Calculations on Ba2AgN in R3m with PBEsol (remark: doubtful) yield an average high-frequency dielectric constant of 15.06 and a static refractive index n(0) averaged over directions of 3.880. Calculations on Sc2S2Te in Immm (+1.5% biaxial strain in the (100) plane) with PBEsol (remark: doubtful) yield an average high-frequency dielectric constant of 10.80 and a static refractive index n(0) averaged over directions of 3.287. Calculations on PtPbF6 in R-3 with N12 yield an average high-frequency dielectric constant of 3.106 and a static refractive index n(0) averaged over directions of 1.762. Calculations on HgI3 in C2 with EV93 yield an average high-frequency dielectric constant of 5.464 and a static refractive index n(0) averaged over directions of 2.338. With r2SCAN, we obtain for Cs2CaICl3 in Immm an average high-frequency dielectric constant of 2.525 and a static refractive index n(0) averaged over directions of 1.589. With r2SCAN+D3(BJ), we obtain for CsRb2KH4 in P4/mmm an average high-frequency dielectric constant of 2.714, a static refractive index n(0) averaged over directions of 1.647 and an extraordinary minus ordinary refractive index of 0.004. Calculations on Cs2PbZn2S4 in C2/m with PBEsol yield an average high-frequency dielectric constant of 5.832 and a static refractive index n(0) averaged over directions of 2.415. With r2SCAN+D3(BJ), we obtain for Y2Ag2Se3S in Cm (P = 6 GPa) an average high-frequency dielectric constant of 7.696 and a static refractive index n(0) averaged over directions of 2.774. With r2SCAN, we obtain for Rb2AuInBr4 in P2/m an average high-frequency dielectric constant of 3.208 and a static refractive index n(0) averaged over directions of 1.791. With PBEsol, we obtain for MgZn2O3 in Cc an average high-frequency dielectric constant of 4.191 and a static refractive index n(0) averaged over directions of 2.047. Calculations on AlGaSTe2 in Cc with r2SCAN yield an average high-frequency dielectric constant of 6.768 and a static refractive index n(0) averaged over directions of 2.601. With PBEsol, we obtain for Al6P3SbAs2 in Cm (remark: doubtful) an average high-frequency dielectric constant of 9.482 and a static refractive index n(0) averaged over directions of 3.079. With r2SCAN+D3(BJ)-ATM, we obtain for BaSn2O3 in C2/c (strained +2.25% in shear between [001] and [010]) an average high-frequency dielectric constant of 5.401 and a static refractive index n(0) averaged over directions of 2.324. With EV93, we obtain for ZnV2O6 in Amm2 (+2% isotropic strain within the (001) plane) an average high-frequency dielectric constant of 3.925 and a static refractive index n(0) averaged over directions of 1.981. With PBEsol, we obtain for NaLi2Zr3Rh3Sn3 in Imm2 an average high-frequency dielectric constant of 18.18 and a static refractive index n(0) averaged over directions of 4.264. Calculations on Mg2Ag4Si2SeS7 in Pm with PBEsol yield an average high-frequency dielectric constant of 6.256 and a static refractive index n(0) averaged over directions of 2.501. Calculations on Mg2Cd2Se3S in P1 with r2SCAN yield an average high-frequency dielectric constant of 5.312 and a static refractive index n(0) averaged over directions of 2.305. Calculations on NaSrAs in F-43m with PBEsol+D3(BJ) yield an average high-frequency dielectric constant of 6.489, a static refractive index n(0) averaged over directions of 2.547 and an extraordinary minus ordinary refractive index of 0.000. Calculations on Ba2TeH2 in I4/mmm with r2SCAN yield an average high-frequency dielectric constant of 5.126, a static refractive index n(0) averaged over directions of 2.264 and an extraordinary minus ordinary refractive index of -0.034. Calculations on CsAuO2 in Cmcm with r2SCAN+D3(BJ)-ATM yield an average high-frequency dielectric constant of 3.416 and a static refractive index n(0) averaged over directions of 1.848. Calculations on MgCdSeS in Cc with r2SCAN yield an average high-frequency dielectric constant of 4.836 and a static refractive index n(0) averaged over directions of 2.199. With r2SCAN, we obtain for SrMg2Ti2O7 in Imm2 an average high-frequency dielectric constant of 4.571 and a static refractive index n(0) averaged over directions of 2.138. With PBEsol, we obtain for HfO2 in P42/nmc (+1.2% isotropic strain within the (100) plane) an average high-frequency dielectric constant of 5.153 and a static refractive index n(0) averaged over directions of 2.270. Measurements on unstrained HfO2 (phase not stated) find an electronic permittivity of 4 (refractive index squared) and a refractive index of 1.95 (infrared). Calculations on FrBrCl in C2/m (P = 1 GPa) with AK13 yield an average high-frequency dielectric constant of 3.023 and a static refractive index n(0) averaged over directions of 1.739.